crystal  case  theory  remark  log10(θ) at adsorption-desorption equilibrium for the intact molecule, 250 °C, reactions ignored
amorphous SiO2 with 4.1 OH/nm²  BCl3 adsorbed, 1.45 nm² supercell, gas pressure 10 Pa  transition-state theory on ωB97M-V//r2SCAN+rVV10  not checked against measurements; one patch of a glass that a learned potential made; the slab has a lower form  -5.8